TM run on Ruddlesden–Popper Sr4Ti3O10, (001) plane strained biaxially by -0.5% finished: V/N = 12.7 Å^3/atom
HSE06 run on In4AsPBi2 (space group I-4) finished: V/N = 32.2 Å^3/atom
PBEsol run on trigonal As2 B3 P2 Sb1 (space group P3m1) finished: V/N = 15.4 Å^3/atom
LDA run on cubic Al1 In3 Pd2 (space group Pn-3m) finished: V/N = 19.7 Å^3/atom
LDA run on orthorhombic Cu2 Ge1 S3 (space group Imm2), +2.4% [001] uniaxial strain finished: V/N = 17.6 Å^3/atom
r2SCAN-L run on tetragonal As4 Si1 Sn1 Zn2 (space group I-4) finished: V/N = 23.5 Å^3/atom
optB88-vdW run on Ti4C2SnP (space group P-6m2) finished: V/N = 14.0 Å^3/atom
r²SCAN run on rhombohedral Al1 Bi1 In1 O6 Sb1 (space group R3), P = 2 GPa finished: V/N = 12.8 Å^3/atom
r²SCAN run on trigonal Mo4 Nb1 V1 (space group P-3m1) finished: V/N = 15.6 Å^3/atom
PBEsol run on monoclinic Au2 Bi2 Cs3 K1 (space group Pm) finished: V/N = 40.4 Å^3/atom
r2SCAN+rVV10 run on monoclinic Hf1 Te4 Ti1 (space group P2/m) finished: V/N = 29.0 Å^3/atom
rVV10 run on CaMgVI6 (space group P312), -1% biaxial strain in the (0001) plane finished: V/N = 35.3 Å^3/atom